We ran r2SCAN on Nb2Pd5Pt5 (C2/m) and found that its V/N is 15.3 Å³ per atom.
We ran r2SCAN on V2N (Pbcn) and found that its V/N is 10.3 Å³ per atom.
When EuBaSi (Pnma) is calculated with r2SCAN, the V/N is 34.1 Å³ per atom.
When CuPd14Cr (P4/mmm) is calculated with r2SCAN, the V/N is 14.7 Å³ per atom.
We ran r2SCAN on Pd2Rh3Mo3 (Immm) and found that its V/N is 14.6 Å³ per atom.
We ran r2SCAN on Cr2NiIr2 (C2/m) and found that its V/N is 13.0 Å³ per atom.
When LiNa4Cl5 (C2/m) is calculated with r2SCAN, the V/N is 21.0 Å³ per atom.
We ran r2SCAN on Rh2MnMo (I4/mmm) and found that its V/N is 14.1 Å³ per atom.